DFT results

DFT (r2SCAN) run on BaBO₂(OH) (space group P2₁/c) finished: hole mass along an axis tilted 22° from [101] = 1.6 m₀, effective mass of holes in the b direction = 7.0 m₀, hole mass along an axis tilted 19° from [101̄] = 9.5 m₀
DFT (r2SCAN) run on Cu₁₁Mg₄O₁₅ (space group Pm) finished: effective mass of holes in the b direction = 0.55 m₀
DFT (r2SCAN) run on RaAg2SiS4 (space group I222) finished: hole effective mass along a = 0.46 m₀, effective mass of holes in the b direction = 0.47 m₀, hole effective mass along c = 0.61 m₀
DFT (r2SCAN) run on TlBa₂TaO₆ (space group I4/m) finished: effective mass of holes in the a–b plane = 0.94 m₀, hole effective mass along c = 0.86 m₀